First-principles data

| formula | space group | case | theory | remark | surface energy [J/m²] |
|---|---|---|---|---|---|
| tetragonal Cs₂AgCuBr₆ | I4/mmm | (100) surface plane, t_film = 3.7 Å | SOGGA | doubtful: it includes the strain energy of another functional's geometry | 0.16 |
| Sc3PtNi2 | P4/mmm | (101) surface, 12.0 Å film | HISS | doubtful: it includes the strain energy of another functional's geometry | 1.77 |
| tetragonal Ti₂WRu | P4/mmm | (110) surface plane, t_film = 6.5 Å | r²SCAN | - | 2.87 |
| rhombohedral Ag₆Cu | R3̄ | (112̄0) surface plane, t_film = 11.2 Å | EAM (force field) | - | 1.17 |